Calculated properties

Hf1 O4 Si1 in I4_1/amd, no. 141, interstitial W atom by DD-RSH-CAM (remark: a lower state may be missing; spin-orbit coupling matters here, and is left out; less sure for a partly filled d or f shell; this method missed its lab check) -> charge-state transition level (5+/3+) referenced to the VBM 3.61 eV, charge-state transition level (5+/3+) under the CBM 5.25 eV, charge-state transition level (3+/2+) referenced to the VBM 4.37 eV, charge-state transition level (3+/2+) under the CBM 4.49 eV, charge-state transition level (2+/+) referenced to the VBM 5.61 eV, charge-state transition level (2+/+) under the CBM 3.26 eV
substitutional Hf on the Mo site next to S vacancy in freestanding 2H-MoS2 monolayer by hybrid DFT (HSE06) (remark: such values missed their lab check) -> charge-state transition level (-/2-) referenced to the VBM 1.92 eV, charge-state transition level (-/2-) under the CBM 0.30 eV, vacuum-aligned ε(-1/-2) -4.46 eV
an extra Ru atom in amorphous SiOₓ with x = 1.5, mean over cells' lowest sites by DD-PBE0 on r2SCAN geometries (remark: not checked against measurements; the glass is a bond-switching model) -> charge-state transition level (2+/+) referenced to the VBM 1.10 eV, charge-state transition level (+/0) referenced to the VBM 1.83 eV, charge-state transition level (0/-) referenced to the VBM 4.02 eV
diamond cubic Si, interstitial Co atom by DD-RSH-CAM (remark: a lower state may be missing; a less sure level; may be too deep; less sure for a partly filled d or f shell; this method missed its lab check) -> charge-state transition level (+/0) referenced to the VBM 1.08 eV, charge-state transition level (+/0) under the CBM 0.01 eV [observed: Si (Fd-3m): defect level above the valence band 0.31 eV (for Co, donor, assigned to interstitial Co, site assignment unconfirmed)]
monoclinic Ga2O3, Ti-for-Ga substitution, lowest formation energy configuration for each q by DD-r2SCAN (remark: not checked against measurements) -> charge-state transition level (+/0) referenced to the VBM 4.06 eV, pressure coefficient of the (+1/0) transition level relative to the valence band maximum 15 meV/GPa, pressure coefficient of EC − ε(+1/0) 29 meV/GPa
Hf_Te defect in a free-standing 2H-MoTe2 monolayer by rev-vdW-DF2 (remark: the same atoms are lower as another defect; such values missed their lab check) -> charge-state transition level (0/-) referenced to the VBM 1.36 eV, charge-state transition level (0/-) under the CBM -0.26 eV, vacuum-aligned ε(0/-1) -3.72 eV
wurtzite AlN in P6_3mc, no. 186, Cr-for-Al substitution, lowest formation energy configuration for each q by DFT (r2SCAN) (remark: not checked against measurements) -> charge-state transition level (0/-) referenced to the VBM 3.29 eV, pressure coefficient of the (0/-1) transition level relative to the valence band maximum 18 meV/GPa, pressure coefficient of EC − ε(0/-1) 24 meV/GPa
Mn_Mo defect in a free-standing 2H-MoSe2 monolayer by rev-vdW-DF2 (remark: its spin or shape changed in this method; such values missed their lab check) -> charge-state transition level (+/0) referenced to the VBM 0.46 eV, charge-state transition level (+/0) under the CBM 1.04 eV, vacuum-aligned ε(+1/0) -5.08 eV, charge-state transition level (0/-) referenced to the VBM 1.28 eV, charge-state transition level (0/-) under the CBM 0.22 eV, vacuum-aligned ε(0/-1) -4.26 eV
4H-SiC, Ca-for-Si substitution, lowest formation energy configuration for each q by DFT (r2SCAN) (remark: not checked against measurements) -> charge-state transition level (-/2-) referenced to the VBM 1.28 eV, pressure coefficient of the (-1/-2) transition level relative to the valence band maximum 6 meV/GPa, pressure coefficient of EC − ε(-1/-2) -4 meV/GPa
a vacancy of Sn in free-standing monolayer 1T-SnSe2 by dielectric-dependent range-separated hybrid r2SCAN (remark: the same atoms are lower as another defect; such values missed their lab check) -> charge-state transition level (2+/+) referenced to the VBM 0.98 eV, charge-state transition level (2+/+) under the CBM 1.38 eV, vacuum-aligned ε(+2/+1) -6.06 eV, charge-state transition level (+/0) referenced to the VBM 0.86 eV, charge-state transition level (+/0) under the CBM 1.50 eV, vacuum-aligned ε(+1/0) -6.18 eV
bixbyite Y2O3, interstitial Si atom by r2SCAN with HSE06 band edges (remark: a lower state may be missing; the host's gap may be too narrow) -> charge-state transition level (2+/0) referenced to the VBM 4.21 eV, charge-state transition level (2+/0) under the CBM 1.44 eV
Ge on In's site beside a vacancy of Se in free-standing monolayer InSe by hybrid DFT (HSE06) (remark: such values missed their lab check) -> charge-state transition level (+/0) referenced to the VBM 1.07 eV, charge-state transition level (+/0) under the CBM 1.19 eV, vacuum-aligned ε(+1/0) -5.36 eV, charge-state transition level (0/-) referenced to the VBM 1.56 eV, charge-state transition level (0/-) under the CBM 0.71 eV, vacuum-aligned ε(0/-1) -4.87 eV
diamond-cubic Ge, Cr substitutional, spin state with total moment 3 μB for defect charge -1 and 4 μB for defect charge -2 by HISS (remark: this level is far from its measurements; this method missed its lab check) -> charge-state transition level (-/2-) referenced to the VBM 0.83 eV, charge-state transition level (-/2-) under the CBM 0.23 eV [observed: Ge (Fd-3m): defect level above the valence band 0.12 eV (for Cr, double acceptor, second ionization), defect level below the conduction band 0.364 eV (single crystal, for Cr, substitutional, acceptor, 2-/3-, apparent activation energy, DLTS)]
Ga1 In1 O4 Zn1 in R3m, no. 160, interstitial Pt atom by DD-RSH-CAM (remark: a lower state may be missing; spin-orbit coupling matters here, and is left out; less sure for a partly filled d or f shell; the host's gap may be too wide; this method missed its lab check) -> charge-state transition level (4+/2+) referenced to the VBM 1.79 eV, charge-state transition level (4+/2+) under the CBM 2.68 eV
m-HfO2, interstitial Mn atom by r2SCAN with HSE06 band edges (remark: a lower state may be missing; less sure for a partly filled d or f shell; a charge may not be stable; the host's gap may be too narrow) -> charge-state transition level (+/0) referenced to the VBM 4.67 eV, charge-state transition level (+/0) under the CBM 1.01 eV, charge-state transition level (0/-) referenced to the VBM 4.69 eV, charge-state transition level (0/-) under the CBM 0.99 eV
N2 O1 Si2 in Cmc2_1, no. 36, P-for-O substitution by G0W0 from r2SCAN + r2SCAN relaxation energies (remark: an unsure finite-size correction; the host's gap may be too narrow; not converged with the cell's size; not checked against measurements) -> charge-state transition level (2+/+) referenced to the VBM 0.65 eV